Simulation summary

With DFT-r2SCAN, we obtain for monoclinic Sc4GeTe4 [C2/m, monoclinic] a bulk modulus B0 of 48 GPa.

With r²SCAN+rVV10, we obtain for Mg4CdTe5 [I-4] a ρ_calc of 4.19 g/cm³, an energy above the lowest-energy combination of other phases of 2 meV/atom and a cohesion energy of 3.02 eV/atom.